r²SCAN on HSE06 geometries run on monoclinic hafnia [P21/c], Sn_Hf–C_O pair, charge -1, spin 1/2, on the O site with 4 Hf at a mean 2.20 Å, about C1 symmetry, nucleus: O with 3 Hf at 2.08 to 2.14 Å, 2.68 Å from the atom with the most spin (remark: this charge is never the stable one; in a test radical the isotropic part was over 25% off the all-electron value) finished: isotropic ¹⁷O hyperfine constant A_iso = -16.1 MHz, anisotropic ¹⁷O hyperfine coupling constant b (A∥ = a + 2b) = -7.70 MHz
HSE run on α-aluminum oxide [R-3c], Be_Al defect, charge +1, spin 1, about C1 symmetry, nucleus: O with 3 Al at 1.89 to 1.98 Å, with the most spin, mean of 2 alike finished: isotropic ¹⁷O hyperfine constant A_iso = -25.9 MHz, anisotropic ¹⁷O hyperfine coupling constant b (A∥ = a + 2b) = -59.8 MHz, ¹⁷O quadrupolar coupling constant CQ = -12.5 MHz, η = 0.19, N↑ − N↓ in the atom's Voronoi cell = 0.775 electrons, Ns↑ − Ns↓ in the atom's PAW sphere = 0.012 electrons